At the DFT (LDA) level, B19 TiAu in Pmma (-3% biaxial strain in the (100) plane) shows a net magnetic moment of 0.00 μB/atom.
At the DFT-HSE06 level, Mg2Pt3As in R-3m shows a volume of 16.7 Å³/atom.
At the PET-MAD-S 1.6 (machine-learned potential) level, Nb₃Mo₅ in P4mm, No. 99 shows a shear modulus (Hill average) of 69.64 GPa, a Young's modulus (Hill average) of 181.8 GPa, an elastic constant C11 of 286.4 GPa, an elastic constant C12 of 95.42 GPa, an elastic constant C13 of 92.15 GPa and an elastic constant C33 of 269.9 GPa.
At the MACE-MPA-0 (machine-learned potential) level, BaRhGa₃ in I4mm, No. 107 shows a shear modulus (Hill average) of 21.96 GPa, a Young's modulus (Hill average) of 56.90 GPa, an elastic constant C11 of 60.99 GPa, an elastic constant C12 of 24.98 GPa, an elastic constant C13 of 43.60 GPa and an elastic constant C33 of 100.2 GPa.
At the DFT-r2SCAN level, Ni₂CuZn in C2/m, No. 12 shows a net magnetic moment of 0.13 μB/atom.
At the DFT-PBEsol level, Nb₄GeC₂Sb in P6̄m2, No. 187 shows a calculated band gap of 0.00 eV.
At the DFT-PBEsol level, Sr₅Ga in P4/mmm, No. 123 shows a formation energy of -0.12 eV/atom.
At the DFT-PBEsol level, Ti₃Zn₂Sn in P4/mmm, No. 123 (remark: without LO-TO splitting) shows a highest zone-center phonon frequency of 241 cm-1.
At the DFT-r2SCAN level, Sc4S4TeSe in Imm2 shows a density of 2.675 g/cm³, a mean distance to the nearest neighbour of 2.500 Å, a lattice constant a of 7.347 Å, a lattice constant b of 7.457 Å, a lattice constant c of 11.66 Å and a mean distance from the Sc site to its 4 nearest neighbours of 2.513 Å.
At the DFT-PBEsol level, Sr₆Bi₃IBr₂ in C2/m, No. 12 shows a bulk modulus of 23 GPa.
At the TASK level, Ag₃TaSe₄ in P4̄3m, No. 215 shows a hole mass (harmonic mean over directions) of 0.723 m_e.
At the SevenNet-0 (machine-learned potential) level, ScIn₂N₃ in P3̄m1, No. 164 ((0001) plane strained biaxially by -1.5%) shows a volume of 12.3 Å³/atom.
According to DFT-PBEsol, BaGeS₂ in Pm, No. 6 has a volume of 25.4 Å³/atom.
According to WC, Ir in I4/mmm has a density of states within about 0.2 eV of the Fermi level of 1.194 states/eV per atom and a mean Fermi velocity of 6.506 10⁵ m/s.
According to r²SCAN+D3(BJ), Ga3ScO6 in R-3 has a formation energy of -2.42 eV/atom.
At the PET-MAD-S 1.6 (machine-learned potential) level, V₄WRu in Cmmm, No. 65 ((001) plane strained biaxially by -3%) shows a volume of 13.3 Å³/atom.
According to DFT-HSE06, LaCr₂Si₂C in P4/mmm, No. 123 has a calculated band gap of 0.00 eV.
According to revTPSS, SrAg₂Se₂ in P3̄m1, No. 164 has a hole mass (harmonic mean over directions) of 0.234 m_e.
According to rMS-RPBEl, Si₅CGe₄ in I4̄m2, No. 119 (under 12 GPa pressure) has a density of states within about 0.2 eV of the Fermi level of 0.050 states/eV per atom.
At the rVV10 level, α-O in C2/m, No. 12 (remark: without LO-TO splitting) shows a highest zone-center phonon frequency of 1495 cm-1.
At the HSEsol level, Hf₈Ir₂AgAu in I4/mmm, No. 139 shows a density of states within about 0.4 eV of the Fermi level of 0.405 states/eV per atom and an energy of mixing from Hf4IrAu and Hf4IrAg in the P4/mmm structure of -1.713 meV/atom.
According to DFT-HSE06, Tl3Cd2Cl7 in I4/mmm has a formation energy of -1.15 eV/atom.
At the HSE12s level, SrMgCu₂Ag₂ in P3̄m1, No. 164 shows a volume of 21.6 Å³/atom.
According to DFT (LDA), Li₂BaSrP₂ in Imm2, No. 44 has a bulk modulus of 49 GPa.